{"compound": "Si2CN4", "space_group": "Aea2", "system": "vanadium (V, which isn't a vacancy) on C's site, with chemical potentials relative to the elements of -2.71 eV for V and 0 eV for C", "method": "r2SCAN with HSE06 band edges", "remark": "the host itself is unstable; the chemical potentials are unsure; not converged with the cell's size; not checked against measurements", "defect formation energy of the +1 charge state for EF at the valence band edge [eV]": 1.51, "defect formation energy of the 0 charge state for EF at the valence band edge [eV]": 3.99, "defect formation energy of the -1 charge state for EF at the valence band edge [eV]": 7.77, "defect formation energy of the -2 charge state for EF at the valence band edge [eV]": 11.82, "formation energy with the Fermi level at midgap [eV]": 3.99}
{"compound": "rock-salt lead monoselenide", "system": "substitutional platinum impurity at the lead site, using elemental reference phases for the atomic chemical potentials", "method": "DFT-HSE06", "remark": "a lower state may be missing; a hybrid suits this metal reservoir poorly; not checked against measurements", "defect formation energy of the +2 charge state for EF at the valence band edge [eV]": 1.46}
{"compound": "ordered In0.25Al0.75P", "space_group": "P-43m, #215", "system": "silver at an interstitial site, ordered alloy, under the most favorable growth conditions for the defect, Δμ_Ag = 0 eV relative to the elemental phase", "method": "r2SCAN with HSE06 band edges", "remark": "a lower state may be missing; the defect may not keep this charge in a larger cell; not checked against measurements", "defect formation energy of the +2 charge state for EF at the valence band edge [eV]": 1.58}
{"compound": "tetragonal PbTiO3", "space_group": "P4mm", "system": "Fe on Pb's site, with the pure elements as reservoirs", "method": "DFT-HSE06", "remark": "a hybrid suits this metal reservoir poorly; not checked against measurements", "defect formation energy of the +1 charge state for EF at the valence band edge [eV]": -1.65, "defect formation energy of the -2 charge state for EF at the valence band edge [eV]": 5.50}
{"compound": "t-zirconium(IV) oxide", "system": "substitutional gallium impurity at the zirconium site, best-case growth conditions for incorporation, μ_Ga = -3.57 eV and μ_Zr = -8.96 eV with the elemental standard states as zero", "method": "r2SCAN with HSE06 band edges", "remark": "not checked against measurements", "defect formation energy of the +1 charge state for EF at the valence band edge [eV]": 0.38}
{"compound": "rhombohedral barium metatitanate", "space_group": "R3m, #160", "system": "substitutional magnesium impurity at the barium site, best-case growth conditions for incorporation, μ_Mg = -4.85 eV and μ_Ba = -5.66 eV with the elemental standard states as zero", "method": "r2SCAN with HSE06 band edges", "remark": "not checked against measurements", "defect formation energy of the +2 charge state for EF at the valence band edge [eV]": 0.27, "defect formation energy of the 0 charge state for EF at the valence band edge [eV]": 1.88, "formation energy with the Fermi level at midgap [eV]": 1.88}
{"compound": "zinc-blende Ge0.5Si0.5", "system": "substitutional vanadium impurity at the silicon site, best-case growth conditions for incorporation, μ_V = -1.39 eV and μ_Si = 0 eV with the elemental standard states as zero", "method": "r2SCAN with HSE06 band edges", "remark": "not checked against measurements", "defect formation energy of the -1 charge state for EF at the valence band edge [eV]": 3.70, "defect formation energy of the -2 charge state for EF at the valence band edge [eV]": 5.31, "formation energy with the Fermi level at midgap [eV]": 3.15}
{"compound": "ceria (ceric oxide)", "space_group": "Fm-3m, #225", "system": "substitutional iridium impurity at the cerium site, best-case growth conditions for incorporation, μ_Ir = -0.66 eV and μ_Ce = -8.97 eV with the elemental standard states as zero", "method": "r2SCAN with HSE06 band edges", "remark": "not checked against measurements", "defect formation energy of the -1 charge state for EF at the valence band edge [eV]": 5.48, "defect formation energy of the -2 charge state for EF at the valence band edge [eV]": 8.10, "defect formation energy of the -3 charge state for EF at the valence band edge [eV]": 10.69, "formation energy with the Fermi level at midgap [eV]": 2.58}
{"compound": "2H-molybdenum(IV) telluride", "system": "substitutional cobalt impurity at the molybdenum site, best-case growth conditions for incorporation, μ_Co = 0 eV and μ_Mo = -0.3 eV with the elemental standard states as zero", "method": "r2SCAN+rVV10 with HSE06 band edges", "remark": "a lower state may be missing; not checked against measurements", "defect formation energy of the -3 charge state for EF at the valence band edge [eV]": 5.40}
{"compound": "Mg3CdTe4", "space_group": "P-43m", "system": "Fe on Mg's site, an ordered alloy, in the growth that favours it most, with chemical potentials relative to the elements of 0 eV for Fe and -1.85 eV for Mg", "method": "r2SCAN+rVV10 with HSE06 band edges", "remark": "not checked against measurements", "defect formation energy of the +1 charge state for EF at the valence band edge [eV]": -0.29, "defect formation energy of the 0 charge state for EF at the valence band edge [eV]": 0.54, "defect formation energy of the -1 charge state for EF at the valence band edge [eV]": 2.87, "formation energy with the Fermi level at midgap [eV]": 0.54}
{"compound": "MgZn3Se4", "space_group": "P-43m", "system": "interstitial Cu, an ordered alloy, in the growth that favours it most, with chemical potentials relative to the elements of 0 eV for Cu", "method": "r2SCAN with HSE06 band edges", "remark": "a lower state may be missing; the defect may not keep this charge in a larger cell; not checked against measurements", "defect formation energy of the +2 charge state for EF at the valence band edge [eV]": 0.47}
{"compound": "ordered Mg0.5Zn0.5Se", "space_group": "P-4m2, #115", "system": "molybdenum at an interstitial site, ordered alloy, chemical potentials referenced to the elemental phases", "method": "DFT-HSE06", "remark": "a lower state may be missing; a hybrid suits this metal reservoir poorly; not checked against measurements", "defect formation energy of the -1 charge state for EF at the valence band edge [eV]": 7.65}
{"compound": "Al4Sb3As", "space_group": "P-43m", "system": "Mg on Al's site, an ordered alloy, in the growth that favours it most, with chemical potentials relative to the elements of -0.82 eV for Mg and -0.48 eV for Al", "method": "r2SCAN+rVV10 with HSE06 band edges", "remark": "not checked against measurements", "defect formation energy of the 0 charge state for EF at the valence band edge [eV]": 1.07, "defect formation energy of the -1 charge state for EF at the valence band edge [eV]": 1.19, "formation energy with the Fermi level at midgap [eV]": 0.47}
{"compound": "ordered Ga0.75Al0.25P", "space_group": "P-43m, #215", "system": "arsenic at an interstitial site, ordered alloy, under the most favorable growth conditions for the defect, Δμ_As = 0 eV relative to the elemental phase", "method": "r2SCAN with HSE06 band edges", "remark": "a lower state may be missing; an unsure finite-size correction; not checked against measurements", "defect formation energy of the +5 charge state for EF at the valence band edge [eV]": 3.79, "defect formation energy of the +4 charge state for EF at the valence band edge [eV]": 3.31, "defect formation energy of the +3 charge state for EF at the valence band edge [eV]": 3.08}
{"compound": "ordered In0.75Al0.25As", "space_group": "P-43m, #215", "system": "substitutional bromine impurity at the arsenic site, ordered alloy, at the chemical-potential limit that minimizes the defect formation energy, μ_Br = -1.55 eV and μ_As = -0.72 eV referenced to the elements", "method": "r2SCAN+rVV10 with HSE06 band edges", "remark": "not checked against measurements", "defect formation energy of the +2 charge state for EF at the valence band edge [eV]": -0.08, "formation energy with the Fermi level at midgap [eV]": 0.96}
{"compound": "YAl3N4", "space_group": "Cm", "system": "Re on Al's site, an ordered alloy, on the 2a site with 4 N neighbours at a mean 1.96 Å, in the growth that favours it most, with chemical potentials relative to the elements of 0 eV for Re and -2.23 eV for Al", "method": "r2SCAN with HSE06 band edges", "remark": "the host itself is unstable; the chemical potentials are unsure; an unsure finite-size correction; not checked against measurements", "defect formation energy of the +4 charge state for EF at the valence band edge [eV]": -3.46, "defect formation energy of the +3 charge state for EF at the valence band edge [eV]": -2.68}
{"compound": "BiSbTe3", "space_group": "P2/m, #10", "system": "silicon at an interstitial site, ordered alloy, under the most favorable growth conditions for the defect, Δμ_Si = -0.1 eV relative to the elemental phase", "method": "r2SCAN+rVV10 with HSE06 band edges", "remark": "an unsure finite-size correction; a lower state may be missing; not checked against measurements", "defect formation energy of the +4 charge state for EF at the valence band edge [eV]": 0.51, "defect formation energy of the +3 charge state for EF at the valence band edge [eV]": 0.94, "defect formation energy of the +2 charge state for EF at the valence band edge [eV]": 1.20, "formation energy with the Fermi level at midgap [eV]": 1.72}
{"compound": "MgZnO2", "space_group": "Pmc21", "system": "Pt on Mg's site, an ordered alloy, in the growth that favours it most, with chemical potentials relative to the elements of 0 eV for Pt and -4.79 eV for Mg", "method": "r2SCAN with HSE06 band edges", "remark": "the host itself is unstable; the chemical potentials are unsure; an unsure finite-size correction; not checked against measurements", "defect formation energy of the +3 charge state for EF at the valence band edge [eV]": -0.58}
{"compound": "ordered AlSb0.125As0.875", "space_group": "F-43m, #216", "system": "substitutional zinc impurity at the aluminum site, ordered alloy, 16e site, 3 As + 1 Sb neighbours at a mean 2.49 Å, most favourable growth conditions, Δμ_Zn = 0 eV and Δμ_Al = -0.4 eV relative to the elements", "method": "r2SCAN with HSE06 band edges", "remark": "not checked against measurements", "defect formation energy of the 0 charge state for EF at the valence band edge [eV]": 0.88, "defect formation energy of the -1 charge state for EF at the valence band edge [eV]": 1.32, "formation energy with the Fermi level at midgap [eV]": 0.50}
{"compound": "3R-moly disulfide", "space_group": "R3m, #160", "system": "argon at an interstitial site, growth conditions chosen to minimise the dopant's formation energy, Ar chemical potential 0 eV referenced to the element", "method": "r2SCAN+rVV10 with HSE06 band edges", "remark": "a lower state may be missing; not converged with the cell's size; not checked against measurements", "defect formation energy of the 0 charge state for EF at the valence band edge [eV]": 4.15, "formation energy with the Fermi level at midgap [eV]": 4.15}
{"compound": "luzonite Ga3AlAs4", "space_group": "P-43m", "system": "Si on Ga's site, an ordered alloy, in the growth that favours it most, with chemical potentials relative to the elements of -0.16 eV for Si and -0.82 eV for Ga", "method": "r2SCAN with HSE06 band edges + a hydrogenic model with r2SCAN's band mass", "remark": "not checked against measurements", "defect formation energy of the 0 charge state for EF at the valence band edge [eV]": 1.22}
{"compound": "alpha-diarsenic tritelluride", "system": "substitutional titanium impurity at the arsenic site, 4i Wyckoff site, 6 Te neighbours, mean distance 2.87 Å, most favourable growth conditions, Δμ_Ti = -2.48 eV and Δμ_As = 0 eV relative to the elemental phases", "method": "r2SCAN+rVV10 with HSE06 band edges", "remark": "not checked against measurements", "defect formation energy of the +1 charge state for EF at the valence band edge [eV]": -0.06, "defect formation energy of the 0 charge state for EF at the valence band edge [eV]": 0.54, "formation energy with the Fermi level at midgap [eV]": 0.32}
{"compound": "ordered AlSb0.5As0.5", "space_group": "P-4m2, #115", "system": "tungsten at an interstitial site, ordered alloy, under the most favorable growth conditions for the defect, Δμ_W = 0 eV relative to the elemental phase", "method": "r2SCAN+rVV10 with HSE06 band edges", "remark": "a lower state may be missing; an unsure finite-size correction; not checked against measurements", "defect formation energy of the +3 charge state for EF at the valence band edge [eV]": 2.85}
{"compound": "B-diniobium pentoxide", "space_group": "C2/c, #15", "system": "silver at an interstitial site, growth conditions chosen to minimise the dopant's formation energy, Ag chemical potential 0 eV referenced to the element", "method": "r2SCAN with HSE06 band edges", "remark": "a lower state may be missing; an unsure finite-size correction; not checked against measurements", "defect formation energy of the +5 charge state for EF at the valence band edge [eV]": -5.61, "defect formation energy of the +4 charge state for EF at the valence band edge [eV]": -4.80}